Computed values

Calculations on a neutral native scandium interstitial (Sc_i) in Sc8Se in #189 (27-atom host supercell) with GGA-PBEsol yield a DOS near E_F (about ±0.4 eV) of 1.267 states/eV per atom.
With vdW-DF-cx, we obtain for MgPtZn in #216 (remark: doubtful) a DOS near E_F (about ±0.4 eV) of 0.336 states/eV per atom.
With HISS, we obtain for niobium incorporated on the scandium sublattice (NbSc) in CaScSn6 in #123 (on 1 of 4 sublattice sites) a DOS near E_F (about ±0.4 eV) of 0.398 states/eV per atom.
With r²SCAN, we obtain for manganese incorporated on the tungsten sublattice (MnW) in D019 WIr3 (25% Mn substitution) a DOS near E_F (about ±0.4 eV) of 0.559 states/eV per atom, a spin polarisation of the electronic states near the Fermi level of 28.74 %, a total spin moment m_s of the cell of 3.815 μ_B and a largest local spin magnetic moment μ_spin of 3.830 μ_B.
With GGA-PBEsol, we obtain for vanadium incorporated on the chromium sublattice in CrRh2Sn in #123 (on 1 of 8 sublattice sites) a DOS near E_F (about ±0.4 eV) of 0.807 states/eV per atom, a spin polarisation of the electronic states near the Fermi level of 53.82 %, a total spin moment m_s of the cell of 26.71 μ_B and a largest local spin magnetic moment μ_spin of 3.234 μ_B.
With GGA-PBEsol, we obtain for HoPt2 in #227 a DOS near E_F (about ±0.4 eV) of 2.112 states/eV per atom, a spin polarisation of the electronic states near the Fermi level of -71.65 % and a largest local spin magnetic moment μ_spin of 3.562 μ_B.
With MS0, we obtain for Y3Ag8 in C2/m a DOS near E_F (about ±0.4 eV) of 0.436 states/eV per atom.
Calculations on YSc3Pd8Cu4 in Immm with r²SCAN yield a DOS near E_F (about ±0.4 eV) of 0.305 states/eV per atom and a mixing energy relative to ScPd2Cu and YPd2Cu in the I4/mmm structure of 4.645 meV atom⁻¹.
With DFT-LDA, we obtain for potassium incorporated on the lanthanum sublattice (KLa) in Mg2LaAs2 in #164 (on 1 of 9 sublattice sites) a DOS near E_F (about ±0.4 eV) of 0.335 states/eV per atom.
With r²SCAN, we obtain for ruthenium incorporated on the cobalt sublattice (RuCo) (next to 10 Co and 2 Pd) in Co8Pd in #139 (on 1 of 24 sublattice sites) a DOS near E_F (about ±0.4 eV) of 0.796 states/eV per atom, a spin polarisation of the electronic states near the Fermi level of -64.68 % and a largest local spin magnetic moment μ_spin of 1.946 μ_B.
Calculations on platinum incorporated on the iridium sublattice (PtIr) in UIrSi3 in #107 (on 1 of 5 sublattice sites) with HISS yield a DOS near E_F (about ±0.4 eV) of 0.241 states/eV per atom, a spin polarisation of the electronic states near the Fermi level of 8.54 %, a total spin moment m_s of the cell of 13.88 μ_B and a largest local spin magnetic moment μ_spin of 2.545 μ_B.
Calculations on sulfur incorporated on the nitrogen sublattice (SN) in Mn3SnN in #221 (on 1 of 7 sublattice sites) with AM05 yield a DOS near E_F (about ±0.4 eV) of 1.005 states/eV per atom, a spin polarisation of the electronic states near the Fermi level of -17.30 %, a total spin moment m_s of the cell of 17.71 μ_B and a largest local spin magnetic moment μ_spin of 0.945 μ_B.